Simulation summary

Si₂N₂O in the amorphous state, one N2 molecule, at one cell's bottleneck, in a ring of 6 Si, 5 N and 1 O atoms, centred 1.83 Å from the nearest atom of the undisturbed glass, closest contact N to N 2.33 Å | PBE0-D3(BJ) on r2SCAN+rVV10 geometries (remark: not checked against measurements; a learned potential made the glass; for the intact gas, which may also react with the glass) | activation energy for permeation, from the gas phase to the top of the easiest path through the glass 3.82 eV | diffusion barrier (highest point on the lowest-barrier path through the glass, relative to the lowest-energy site) 3.08 eV